Calculated properties

[HSE] O vacancy near the interface of SiO2 on strain-relaxed Si0.5Ge0.5(001), 0.0 Å into the amorphous SiO2 from interface 1, at a site bonded to 2 Si, Fermi level at the VBM of Si0.5Ge0.5, against O2 molecules (remark: one site in one model; not checked against measurements): formation energy of the defect with charge q = 0 = 4.56 eV, formation energy of the defect with charge q = -1 = 7.93 eV, formation energy of the defect with charge q = -2 = 9.12 eV
[DD-PBE0 on HSE06 geometries] ferroelectric orthorhombic HfO2, Ti at the Hf position next to Zr at the Hf position, charge -1, spin 1/2, about C1 symmetry, nucleus: Hf with 7 O at 2.05 to 2.26 Å, 3.54 Å from the atom with the most spin (remark: the electron may be partly the host's own): Voronoi atomic spin population ρ = 0.000 electrons
[RPBE-D3//r²SCAN+rVV10] GeH4 on clean InP(110), coverage 0.68 per nm², intact (remark: the same calculation in r2SCAN+rVV10 missed its lab check): electronic adsorption energy ΔE_ads, exothermic negative = -0.27 eV
[r²SCAN with semicore states] amorphous gallium zinc oxide with an atomic Ga:Zn ratio of 1:1, Zn atom (bonded to 4 O at 1.88 to 2.07 Å), defect-free, quenched sample 7 (remark: such values missed their lab check; a learned potential made the glass; the sign means little, as η is near 1): QCC C_Q for Zn-67 = 28.6 MHz
[RPBE//rev-vdW-DF2] elementary step CHCCHCHCHO* + O* → CHCCHCHCO* + OH* on Pt(111): E_act vs. separately adsorbed reactants = 1.15 eV
[r²SCAN] Ag [Fm-3m, No. 225], in tension along [100], other stresses relaxed (remark: not checked against measurements; approximate; only a few wavevectors were tested): ideal strength (true stress, limited by elastic instability) = 5.77 GPa, critical engineering tensile strain εc for the first lattice instability = 10.2 %
[GGA-PBEsol] tetragonal (P42/nmc) Hf0.5Zr0.5O2 with Al on 3.12% of the cation sites and H on 1.56% of the anion sites, stress-free, one quasi-random Zr16Hf15AlO63H cell (remark: not checked against measurements; the cell is held, and may deform if free): ⟨ε∞⟩ = 5.35
[RPBE//r²SCAN+rVV10] Cl-covered Si(001)-2×1, reaction C (second layer) + Si (top layer) → C (top layer) + Si (second layer) (direct exchange between the top two layers; the two bonded atoms swap places directly, with no adatom or vacancy to help), 2.36 nm² cell (remark: not checked against measurements): reverse barrier (largest rise from a minimum to a saddle) = 1.92 eV
[LAK on r²SCAN geometries] amorphous indium zinc oxide with an atomic In:Zn ratio of 1:5, Zn atom (neighbours O at 1.95, 1.95 and 2.02 Å; H at 1.68 Å; nearest metal Zn at 3.02 Å; 1.68 Å from the defect) at an O vacancy holding two H (charge 0; as two H on metals; the missing O was bonded to 2 In and 2 Zn; nearest metals Zn at 1.9 Å, In at 2.2 Å, In at 2.5 Å, Zn at 2.7 Å and Zn at 3.6 Å) (remark: such values missed their lab check; a learned potential made the glass; the sign means little, as η is near 1): QCC C_Q for Zn-67 = 11.5 MHz, asymmetry ηQ of the quadrupole coupling tensor = 0.94
[RPBE//r²SCAN+rVV10] O-adsorbed Ir(100) (θ = 0.9 O/nm², initially adsorbate-free surface), reaction O(g) → O(surface), 1.18 nm² cell (remark: r2SCAN+rVV10 missed its lab check): average reaction energy from zero to this coverage = -4.53 eV
[r²SCAN-D4//ωB97X-D3(BJ)] gas-phase insertion TaH3Cp2 + SiCl2 → TaH2(SiHCl2)Cp2 (remark: the same calculation in ωB97M-V missed its lab check on transition metals' reaction enthalpies): 298 K reaction enthalpy = -227.3 kJ/mol
[rev-vdW-DF2] uncoated rutile-phase GeO2(110), ordered monolayer of the sulfonic acid C10H5F17O3S (R-SO3H → RSO3* + H*, R = 1H,1H,2H,2H-perfluorodecyl, H* on a surface anion), 3.74 molecules per nm², 2 per cell (remark: sensitive to the slab's thickness): gauche defect count of the molecular tails = 0 per cell, mean count of surface attachment bonds = 1.5 per molecule, average adsorbate–substrate bond length d(O–Ge) = 2.00 Å
[r²SCAN on r²SCAN+rVV10 geometries] bare m-ZrO2(-111) surface, Cl atom (bonded to B) of intact adsorbed BCl3, coverage 0.75 per nm²: Q_Bader of Cl (ground state) = -0.72 e, QTAIM charge of Cl in the presence of the core hole, including the hole's charge = 0.04 e, number of electrons gained by the adsorbate on core-hole formation from Bader analysis, which overestimates the charge transfer = 0.16
[transition-state theory on PBEsol with r²SCAN+rVV10's prefactor] lone Pt ad-atom on Cu(110) (remark: the same calculation in r2SCAN+rVV10 missed its lab check on barriers): per-path rate constant for hopping in the lowest-barrier direction at 25 °C = 3600 s⁻¹, per-path rate constant for hopping in the lowest-barrier direction at 100 °C = 200000 s⁻¹, per-path rate constant for hopping in the lowest-barrier direction at 250 °C = 2e+07 s⁻¹, per-path rate constant for hopping in the lowest-barrier direction at 400 °C = 2.6e+08 s⁻¹
[HISS] (001) silicon with a Si4O5N2 overlayer, Si dangling bond (backed by three Si, a model of the Pb1 centre) near the interface, 1.0 Å into the Si from interface 2, total charge +1, reaction: Si-H → H in one of that atom's back bonds (remark: one path at one site in one model; the bonds that change differ from those named; the same calculation in HSE06 missed its lab check): back-reaction barrier, Eb,rev = 0.51 eV
[r²SCAN+rVV10] an O vacancy near the interface of GeO2 on Ge(001), 1.9 Å into the amorphous GeO2 from interface 1, total charge 0, reaction: Ge-Ge + H2O → Ge-OH + H-Ge (remark: one path at one site in one model; may include a change elsewhere in the stack; not checked against measurements): energy of the initial state with respect to the neutral site plus free H2O = -0.58 eV, relative energy of the transition state (zero: separated neutral site and H2O gas molecule) = 1.07 eV
[ωB97X-D3(BJ)] activated complex through which SiHCl3 and In(CH3)3 exchange ligands in the gas phase to form SiHCl2CH3 and In(CH3)2Cl, singlet path: interatomic distance R(In-Cl) of the incipient bond = 2.60 Å, Mayer bond order between the bond-forming In and Cl atoms = 0.33
[DD-PBE0 on HSE06 geometries] alpha-Al2O3 [R-3c], Mg on Al's site next to N on O's site, charge +3, spin 1/2, about C1 symmetry, nucleus: O with 1 N at 1.34 Å and 2 Al at 1.90 to 2.10 Å, 1.34 Å from the atom with the most spin: a_iso(¹⁷O) = -19.0 MHz, ¹⁷O anisotropic hfi parameter (A∥ − a)/2 = -30.1 MHz, oxygen-17 quadrupole coupling constant (QCC) = -12.7 MHz, Voronoi atomic spin population ρ = 0.155 electrons
[HSE06 on r²SCAN+rVV10 geometries] non-polar orthorhombic (Pbcn) HfO2 with Gd on 6.25% of the cation sites and compensating vacancies on 1.56% of the O sites, clamped to the polar phase's (001) plane at -3% biaxial strain, in its own lowest orientation, one quasi-random Hf30Gd2O63 cell (remark: not checked against measurements; 4f levels left out): computed energy gap (counting any defect levels) = 4.8 eV
[r²SCAN with a full core hole] a-InGaZnO (In:Ga:Zn = 1:1:2), O atom (neighbours Ga at 1.92 Å (which has 4 O), Ga at 1.99 Å (4 O), In at 2.10 Å (5 O), Zn at 2.32 Å (4 O); 3.8 Å from the defect) at an O vacancy (charge +2; the missing O was bonded to 2 Ga and 1 Zn; nearest metals Zn at 1.9 Å, Ga at 2.2 Å, Zn at 2.5 Å, Zn at 2.6 Å and Ga at 2.9 Å) (remark: such values missed their lab check; a learned potential made the glass; includes a lasting rearrangement of the glass): O K-edge onset energy relative to that of the same atom in the defect-free cell = 0.44 eV, shift in the center of gravity of the O K-edge absorption relative to the same atom without the defect = -0.65 eV
[harmonic transition-state theory on RPBE//rev-vdW-DF2] H transfer to the surface (SiH3N(CH3)2* → SiH2N(CH3)2* + H*) on the Si-terminated Mo3Si(110) slab with a preadsorbed Cl layer of 8.9 atoms nm⁻², 1.35 nm² cell (remark: the layer rearranges into a higher form than its reference, and a lower one may exist; may be too fast, as any rise to the separated fragments isn't counted; the reactant is unbound in this method, so this means little): log10(kf/s⁻¹) at 200 °C = -19.1, log10(kf/s⁻¹) at 300 °C = -13.8, log10(kf/s⁻¹) at 400 °C = -10.1
[r²SCAN+rVV10] TiO2 glass, one N2 molecule, at one cell's bottleneck, in a ring of 7 Ti and 7 O atoms, centred 0.75 Å from the nearest atom of the undisturbed glass, closest contact N to O 2.07 Å, at the transition state (remark: a learned potential made the glass; bonds of the glass change; a lower path may be missing): harmonic wavenumber ν̃ of the highest-frequency guest mode in a rigid glass matrix = 2320 cm⁻¹, harmonic wavenumber ν̃ of the 2nd highest guest mode in a rigid glass matrix = 470 cm⁻¹, 3rd highest guest harmonic frequency in the frozen-host approximation = 380 cm⁻¹, 4th highest harmonic eigenfrequency of the guest with the glass immobilised = 250 cm⁻¹, 5th highest harmonic eigenfrequency of the guest with the glass immobilised = 190 cm⁻¹
[r²SCAN] a-InGaZnO (In:Ga:Zn = 5:1:6), In atom (bonded to 6 O; 2.97 Å from the defect) at interstitial H (charge +1; as a hydroxyl; nearest metals In at 2.4 Å, Zn at 2.5 Å, In at 2.6 Å, In at 2.7 Å and In at 3.0 Å) (remark: not checked against measurements; a learned potential made the glass; without the cell's charged background, about 0.2 eV higher per unit of positive charge; with the core hole its sign may differ): initial-state indium 1s core-electron binding energy minus its mean value in the film without defects = -0.18 eV, initial-state In 1s core-level binding energy shift relative to the same atom in the defect-free structure = 0.01 eV
[transition-state theory on rev-vdW-DF2 with r²SCAN+rVV10's prefactor] isolated Rh adatom on a 1T-ZrS2 monolayer (remark: the same calculation in r2SCAN+rVV10 missed its lab check on barriers): per-path rate constant for hopping in the lowest-barrier direction at 25 °C = 0.00038 s⁻¹, per-path rate constant for hopping in the lowest-barrier direction at 100 °C = 0.63 s⁻¹, per-path rate constant for hopping in the lowest-barrier direction at 250 °C = 3000 s⁻¹, per-path rate constant for hopping in the lowest-barrier direction at 400 °C = 320000 s⁻¹
[DD-r²SCAN] rhombohedral LaAlO3 [R-3c], Ni on Al's site, in its lowest form at each charge (remark: rough, as the host's stress is far from linear; not checked against measurements): pressure coefficient of ε(0/-1) − EV = 33 meV/GPa, pressure coefficient of the (0/-1) transition level relative to the conduction band, as depth below the CBM = -41 meV/GPa
[DFT-LDA] 4-layer GaSe slab in the AbbA/BccB/CbbC/BccB stacking order, sites lettered from the bottom, anions in capitals (remark: not checked against measurements; the LDA lacks long-range dispersion): interlayer binding energy per unit area per interface = 8.83 meV/Å²
[r²SCAN ΔSCF on r²SCAN+rVV10 geometries] clean Ge(100)-p(2×2) with buckled dimers, N atom (bonded to 2 N) of intact adsorbed benzotriazole, coverage 0.78 per nm² (remark: not checked against measurements; less sure, as electrons probably drifted into a level that the hole pulls down): core-level N 1s binding-energy shift (relative to N bonded to 2 N in gaseous benzotriazole) = -0.99 eV, final-state (screening) part of the N 1s shift (relative to N bonded to 2 N in gaseous benzotriazole) = -2.87 eV
[rev-vdW-DF2] TiSi2(131) surface step SiBrI3(ad) → SiBrI2(ad) + I(ad) (Strukturbericht C54, Si/Ti-terminated, cell edges a < b < c) (remark: it probably has a faster way to split; an earlier saddle may be higher; a reactant or product has no intact minimum; further bonds break past the saddle): TS Si···I distance (bond cleavage) = 3.27 Å, magnitude of the TS imaginary frequency with the slab atoms held fixed = 21 cm⁻¹, total net Bader charge of the adsorbed species in the TS geometry = -1.08 e
[GGA-PBEsol] cobalt cluster (n = 4) on a bare RuAl(110) substrate, unreacted with the surface (remark: the same calculation in r2SCAN+rVV10 missed its lab check; a larger cell may hold a lower, longer shape): energy of the heaped or upright form relative to the flat-lying form = 1.19 eV
[r²SCAN-D4/SMD//B3LYP-D4 with no outer waters] the aqueous conversion of [Ti(C2O4)3]²⁻ (distorted octahedral, singlet, ligand bound by 6 carboxyl O) to [Ti(C2HO4)(C2O4)2(OH)]²⁻ (octahedral, singlet, ligand bound by 5 carboxyl O, protonated at carboxyl O), balanced by liquid water; ligand, in any protonation state: oxalate (remark: not checked against measurements): change in standard Gibbs free energy at 25 °C = 27.8 kJ/mol
[rev-vdW-DF2] reaction CHNH* → HCN* + H* on Al-terminated D023-ZrAl3(110): TS N···H distance (bond cleavage) = 1.62 Å, magnitude of the TS imaginary frequency with the slab atoms held fixed = 840 cm⁻¹, total net Bader charge of the adsorbed species in the TS geometry = -2.26 e, ΔZPE‡ (forward) = -0.22 eV
[ωB97X-D3(BJ)] gas-phase reaction MoH2Cp2 + Si(OH)(CH3)(OSiH3)2 → MoH(OSi(CH3)(OSiH3)2)Cp2 + H2, second reactant: a molecular model of a silanol beside a methyl; surface modeled: a low-k organosilicate: interatomic distance R(Mo-O) of the newly created bond in the first product = 2.07 Å, Mo-O Mayer BO (bond formed, product 1) = 0.62, q_Mo (Hirshfeld, product 1) = 0.51 e, bond length d_H-H (new bond in product 2) = 0.76 Å, Mayer BO (new H-H bond, product 2) = 1.00